According to SCAN, LiNbOsSn (F-43m, no. 216) has a ΔHf of -0.45 eV/atom.
At the r²SCAN level, ZnGa2SeSTe2 (P1, no. 1) shows a lowest optical phonon frequency at Γ (imaginary shown as negative) of 71.32 cm-1, a direction-averaged optical dielectric constant of 7.627 and a n_avg (long-wavelength limit, mean over directions) of 2.762.